Simulation summary

Compound	System	Functional	Remark	Harmonic wavenumber (intensity-weighted mean) [cm-1]
hydroxylated α-cristobalite SiO2(101) (single silanols, 4.9 OH/nm²)	band of the antisymmetric deformation of CH3 bonded to O (6 modes per cell) at the reacting site after the step O-H* + Si(nPr)(OMe)3 → O-Si(OMe)3* + C3H8, 1.6 nm² cell	rev-vdW-DF2	such values missed their lab check in r2SCAN+rVV10; the product may have lower forms	1444